Calculated properties

- (001) RhAsTe surface (space group P213), 9.2 Å thin film: DFT-PBEsol surface energy 1.04 J/m²
- TiCo (space group Cmcm), (001) surface, 4.0 Å film: r²SCAN+rVV10 surface energy 2.51 J/m²
- Ti3MoPt (space group Cmcm), (001) surface, 8.8 Å film: mBEEF (remark: doubtful: it includes the strain energy of another functional's geometry) surface energy 2.20 J/m²
- Sc4SiTe3 (space group I4/mmm), (100) surface, 11.4 Å film: DFT-PBEsol surface energy 0.49 J/m²